First-principles data

According to DFT-HSE06, Ti2WTaC4 in R3m, #160 has a formation energy of -0.7 eV atom⁻¹.
At the MS0 level, Al5Si in P-62m, #189 shows a formation energy of 0.1 eV atom⁻¹.
At the DFT-r2SCAN level, LaHfNi2Ge2 in P-3m1 shows a formation energy of -0.8 eV atom⁻¹.
At the DFT-r2SCAN level, ordered SnSe0.5Te0.5 in P4/nmm, #129 shows a formation energy of -0.3 eV atom⁻¹.
At the DFT-r2SCAN level, BaCd2P2 in I4/mmm, #139 shows a formation energy of -0.7 eV atom⁻¹.
At the DFT-r2SCAN level, ordered Cd0.4Hg0.2Zn0.4Te in R3m, #160 shows a formation energy of -0.5 eV atom⁻¹.
At the DFT-HSE06 level, Mg2ZnHg3Se3Te3 in Cm shows a formation energy of -0.7 eV atom⁻¹.
At the SevenNet-l3i5 (machine-learned potential) level, Sr2SbAs5 in Cm shows a formation energy of -0.6 eV atom⁻¹.
According to DFT-PBEsol, IrMgSb in F-43m, #216 has a formation energy of -0.3 eV atom⁻¹.
According to optB86b-vdW, HgCd5STe5 in P3m1, #156 (remark: doubtful: it includes the strain energy of another functional's geometry) has a formation energy of -0.3 eV atom⁻¹.
According to DFT-PBEsol, Zr4LiCu in Cmmm has a formation energy of 0.0 eV atom⁻¹.
According to DFT-PBEsol, BaKSeBr in P4/mmm, #123 has a formation energy of -1.9 eV atom⁻¹.